First-principles data

DFT-r2SCAN run on Be₂Zr₂I (space group P6̄m2) finished: net magnetic moment = 0.0 μB/atom
r2SCAN+rVV10 run on GdHCl (space group R3̄m) finished: net magnetic moment = 0.0 μB/atom
DFT-r2SCAN run on Cu₄Th₃Ge₄ (space group Immm) finished: net magnetic moment = 0.0 μB/atom
DFT-PBE run on Ba₃CsSi₄ (space group P2₁/m) finished: net magnetic moment = 0.0 μB/atom
r2SCAN+rVV10 run on Bi₈AuPt₃ (space group R3̄) finished: net magnetic moment = 0.0 μB/atom
r2SCAN+rVV10 run on AgLiF₆ (space group P3̄1c) finished: net magnetic moment = 0.0 μB/atom
DFT-r2SCAN run on Al₂Au₂V₆C₃ (space group P3̄m1) finished: net magnetic moment = 0.0 μB/atom
rev-vdW-DF2 run on W₂ThO₈ (space group I4̄) finished: net magnetic moment = 0.0 μB/atom
r2SCAN+rVV10 run on AcKSbH (space group P4/nmm) finished: net magnetic moment = 0.0 μB/atom
DFT-r2SCAN run on AlNaK₄O₄ (space group I4̄) finished: net magnetic moment = 0.0 μB/atom
DFT-r2SCAN run on InRh₂Zr₂ (space group P4/mbm) finished: net magnetic moment = 0.0 μB/atom
DFT-r2SCAN run on B2 ScPt (space group Pm-3m) finished: net magnetic moment = 0.0 μB/atom
DFT-r2SCAN run on Y2NiIn (space group Cmcm) finished: net magnetic moment = 0.0 μB/atom
r2SCAN+rVV10 run on IrPtCl₈ (space group C222) finished: net magnetic moment = 0.0 μB/atom
r2SCAN+rVV10 run on TmTlTe₂ (space group R3̄m) (remark: 4f moments left out) finished: net magnetic moment = 0.0 μB/atom
DFT-r2SCAN run on AcAlN2 (space group P21/c) finished: net magnetic moment = 0.0 μB/atom
DFT-r2SCAN run on NiSi₃As (space group P3̄m1) finished: net magnetic moment = 0.0 μB/atom
vdW-DF-cx run on SrNI (space group C2/m) finished: net magnetic moment = 0.0 μB/atom
DFT-r2SCAN run on SnInO₃F (space group P4₂/m) finished: net magnetic moment = 0.0 μB/atom
DFT-r2SCAN run on ScInS2 (space group P63/mmc) finished: net magnetic moment = 0.0 μB/atom
DFT-r2SCAN run on Bi2MgZrO6 (space group R3) finished: net magnetic moment = 0.0 μB/atom
r2SCAN+D4 run on half-Heusler RhScTe finished: net magnetic moment = 0.0 μB/atom
r2SCAN+rVV10 run on SnLi₂Se₃ (space group Cc) finished: net magnetic moment = 0.0 μB/atom
DFT-r2SCAN run on Sn₂VNb₄Si (space group I4/mcm) finished: net magnetic moment = 0.0 μB/atom